DFT results

1. Cs3Zr2I9 (P6_3/mmc, hexagonal): HSE06 electronic dielectric constant 4.27, refractive index 2.07, Δn 0.163, reflectivity below the band gap 0.121, electronic polarizability 73.7 Å³ per formula unit
2. cubic BaSnO3 (Pm-3m, cubic): r²SCAN direction-averaged coefficient of linear thermal expansion (CLTE) at room temperature 9.0 ppm/°C, average linear thermal expansion coefficient between 300 and 1000 K 10.3 ppm/°C, αL (full QHA, 300 K) 9.5 ppm/°C, thermodynamic Gruneisen parameter (300 K) 1.72, thermal pressure coefficient at room temperature 4.2 MPa/K, zero-point volume expansion 0.69 % of volume; vs observed: linear thermal expansion coefficient = 9.3 10⁻⁶/K (ceramic, 300 to 1773 K, 95% dense, dilatometry)
3. CH4CsN3 (Pnma, orthorhombic), mobile electrons: HSE06+SOC Seebeck coefficient at room temperature and a carrier concentration of 1e+18 cm⁻³ -699 μV/K, Seebeck coefficient at room temperature and a carrier concentration of 1e+19 cm⁻³ -501 μV/K, Seebeck coefficient at room temperature and a carrier concentration of 1e+20 cm⁻³ -303 μV/K, Seebeck coefficient at room temperature and a carrier concentration of 1e+21 cm⁻³ -105 μV/K
4. AgNbO(SeO3)2 (Cmcm, orthorhombic), hole transport: HSE06+SOC (remark: The holes are so heavy that they may hop rather than move in bands, which the calculation assumes) Seebeck coefficient at room temperature and a carrier concentration of 1e+18 cm⁻³ 752 μV/K, Seebeck coefficient at room temperature and a carrier concentration of 1e+19 cm⁻³ 554 μV/K, Seebeck coefficient at room temperature and a carrier concentration of 1e+20 cm⁻³ 356 μV/K, Seebeck coefficient at room temperature and a carrier concentration of 1e+21 cm⁻³ 163 μV/K